We ran HISS on the (010) facet of orthorhombic RuMo2Nb3 in Cmmm (thickness t = 6.7 Å) and found that its density of electronic states g(E) within roughly 0.2 eV on either side of the Fermi level is 0.676 states/eV per atom. We ran hybrid DFT (HSE06) on the (11-20) facet of rhombohedral Zn2Hg2CdS5 in R3m (thickness t = 4.0 Å) and found that its mean distance to the closest neighbouring atom is 2.353 Å, its film thickness measured between the outermost atomic centers is 2.599 Å and its minimum nearest-neighbour distance is 2.254 Å.